Calculated properties

Gallium on the neodymium site in NdGa3(BO3)4 [R32, rhombohedral] was studied in r²SCAN with HSE06 band edges (remark: further charges may be stable), where its emission linewidth at 300 K for hole capture by the -2 charge state equals 0.80 eV.

Fe on Mg's site in MgBeS2 [I-42d] was studied in r²SCAN with HSE06 band edges (remark: further charges may be stable), where its free-to-bound emission linewidth at 300 K (electron capture in charge state +1) equals 0.39 eV.

Gold on the zinc site in ZnAu2F8 [P21/c, monoclinic] was studied in r²SCAN with HSE06 band edges, where its free-to-bound emission linewidth at 300 K (electron capture in charge state +1) equals 0.48 eV.

A substitutional oxygen impurity at the fluorine site in AgBi4F13 [I-4, tetragonal] (Wyckoff position 2c at (0, 0.5, 0.25)) was studied in r²SCAN with HSE06 band edges (remark: further charges may be stable), where its free-to-bound emission linewidth at 300 K (electron capture in charge state 0) equals 0.70 eV.